| Crystal | Space group | Case | Functional | Remark | Result |
|---|---|---|---|---|---|
| SnGe3HfSiAs8 | Pm | - | PBE | - | calculated energy gap 0.00 eV |
| MoSSe | - | two-dimensional (2D) nanosheet, biaxially strained in plane by +2% | LDA | without LO-TO splitting | ω_max(Γ) 424 cm⁻¹ |
| CdSnO2 | P4/nmm | - | PBE+D3(BJ) | - | a 4.053 angstrom; cell length c 7.904 angstrom; D_calc 6.729 g cm⁻³; average nearest-neighbour interatomic distance 2.241 angstrom |
| ordered In0.125Al0.875N | Pm | - | PBE | - | average volume per atom 11.2 A^3/atom |
| InAlO3 | P6_3/mmc | under biaxial strain of +2% in the (10-10) plane, other dimensions fixed | r2SCAN | - | strain-induced change in total energy 12.19 meV/atom; avg. in-plane stress (+ = tension) 8.605 GPa |
| In6PAs5 | P3m1 | -1.2% (0001) biaxial strain | HSE06 | - | calculated energy gap 0.55 eV |
| half-Heusler MgAuSn | - | at a pressure of 1.5 GPa | PBE | - | DOS within ~0.2 eV of E_F 0.344 states/eV per atom; Fermi-surface average of v_F 9.932 10⁵ m/s; orientationally averaged unscreened plasma frequency 6.490 eV; orientation-averaged ρλ product 12.38 10⁻¹⁶ Ω m² |
| W3Mo3Co7 | R3m | uniaxial [0001] strain of +3% | PBEsol | - | a 4.656 angstrom; cell length c 26.04 angstrom; D_calc 12.76 g cm⁻³; average nearest-neighbour interatomic distance 2.475 angstrom; shortest Mo–neighbor distance in the first coordination shell 2.673 angstrom; d_max from Mo to its first coordination shell 3.007 angstrom |